When tetragonal BaLiAgGeSe4 in I-4 is calculated with r2SCAN+D3(BJ)-ATM, the atomic volume is 26 Å^3/atom.